Calculated properties

PBEsol run on NSnTi3 [Cmcm], substitutional Mo on the Ti site (MoTi) (15-fold site), on 1 of 18 sublattice sites finished: a-axis lattice constant = 3.088 angstrom, b-axis length = 11.30 angstrom, c-axis lattice parameter = 8.358 angstrom, average distance from the impurity site to the 2 nearest atoms = 2.144 angstrom, change in average atomic volume = -0.190 %
r²SCAN+SOC run on Ba2Pd4Sb3Sc [P-4m2] (remark: doubtful: it includes the strain energy of another functional's geometry) finished: heat of formation = -0.91 eV atom⁻¹
HSE06 run on Hf2Se10Ti2V, substitutional As on the Se site (As_Se) (next to 1 Hf and 2 Ti) in a sheet, As doping level: 10% (remark: doubtful) finished: vacuum work function = 5.68 eV
r²SCAN0 run on Ag2Cl5FSn [I4mm] finished: calculated bandgap energy = 3.25 eV
r2SCAN run on Ge11Si3Sn2 [Pm], substitutional Al on the Ge site (AlGe) (site 1 of 11), Al doping level: 4.55% finished: calculated energy gap between occupied and unoccupied states = 0.000 eV
r2SCAN run on AuCl6CuRb2 [I4/mmm], neutral Rb vacancy (VRb), 40 atoms per supercell (remark: doubtful) finished: calculated largest energy gap near the Fermi level = 0.520 eV, calculated energy gap between occupied and unoccupied states = 0.000 eV
PBEsol run on GeMoO4 [I41md], (110)-oriented surface, film thickness 4.5 Å finished: surface energy γ = 0.67 J m-2
HSE06 run on Ag4As3Ba2Sb [P-4m2], neutral Ag vacancy (VAg) (site 3 of 3), 30 atoms per supercell finished: D(E) averaged from about 0.4 eV below to about 0.4 eV above EF = 0.326 states/eV per atom
rev-vdW-DF2 run on CHf3Si [Cmcm], (110)-oriented surface, film thickness 6.5 Å finished: vacuum work function = 3.59 eV
r²SCAN+rVV10 run on orthorhombic Te2W, freestanding sheet, 2L finished: cleavage energy = 0.35 J m-2
PBEsol run on Ag4AlAu [Cmmm], (010)-oriented surface, film thickness 12.5 Å finished: surface energy γ = 1.19 J m-2
HSE06 run on RhSbZn [F-43m], substitutional Bi on the Sb site (BiSb), on 1 of 8 sublattice sites finished: D(E) averaged from about 0.4 eV below to about 0.4 eV above EF = 0.436 states/eV per atom
HSE06 run on NbS [P3m1], substitutional Si on the Nb site (SiNb), on 1 of 18 sublattice sites finished: D(E) averaged from about 0.4 eV below to about 0.4 eV above EF = 0.482 states/eV per atom
MACE-MPA-0 (machine-learned potential) run on Ag8Rh [I4/mmm] finished: volume per atom = 17.5 Å3/atom
HSE12s run on Zr3W3N4 [C2], (100) surface, 11.8 Å film finished: vacuum work function = 3.27 eV
rev-vdW-DF2 run on MnPt2O6 [P-31m] finished: Hill-averaged shear modulus GH = 48.62 GPa, Hill-averaged Young's modulus = 119.9 GPa, single-crystal elastic constant C11 = 337.4 GPa, single-crystal elastic constant C12 = 85.14 GPa, single-crystal elastic constant C13 = 25.25 GPa, single-crystal elastic constant C33 = 41.41 GPa
r2SCAN run on AgAuPtZn [P4mm] finished: a-axis lattice constant = 2.886 angstrom, c-axis lattice parameter = 7.588 angstrom, D_calc = 14.85 g cm⁻³, nearest-neighbor distance averaged over all atoms = 2.704 angstrom, shortest interatomic distance = 2.592 angstrom
PBEsol run on Ga3Nb4V [I4/mcm], (101)-oriented surface, film thickness 6.7 Å finished: vacuum work function = 3.93 eV
MACE-MPA-0 (machine-learned potential) run on CoSn2 [I4/mcm] finished: heat of formation = -0.07 eV atom⁻¹
r2SCAN run on Sc10Ga3Sb3 [P-62m], neutral Sb vacancy, 32-atom cell, from the pure elements finished: defect formation enthalpy ΔHf = 3.94 eV
r2SCAN run on CuSc3 [Pnma], (100)-oriented surface, film thickness 9.2 Å finished: nearest-neighbor distance averaged over all atoms = 2.599 angstrom, geometric slab thickness excluding atomic radii = 8.372 angstrom, shortest interatomic distance = 2.535 angstrom
PBEsol run on FePd5Cu6 [Immm], (001) surface, 17.2 Å film finished: D(E) averaged from about 0.2 eV below to about 0.2 eV above EF = 0.651 states/eV per atom, spin polarisation near the Fermi level = -39.56 %, maximum atom-resolved spin moment = 3.160 μ_B
PBEsol run on CuNiSr2, (10-10)-cut slab, approximately 7 Å thick, indexed in the ordered unit cell, with Co on the outermost Cu sites (remark: doubtful) finished: D(E) averaged from about 0.2 eV below to about 0.2 eV above EF = 1.004 states/eV per atom, spin polarisation near the Fermi level = -31.91 %
r2SCAN run on CuGe2La2Pd [P-6m2] finished: a-axis lattice constant = 4.313 angstrom, c-axis lattice parameter = 8.451 angstrom, D_calc = 7.234 g cm⁻³, nearest-neighbor distance averaged over all atoms = 2.747 angstrom, shortest interatomic distance = 2.490 angstrom